| formula | space group | system | method | strain energy E_s [meV per atom] | mean in-plane stress (negative in compression) [GPa] |
|---|---|---|---|---|---|
| HfTiCSi | Pmn21 | -1.2% biaxial strain in the (001) plane | PET-OMAD-S (machine-learned potential) | 5.126 | -5.300 |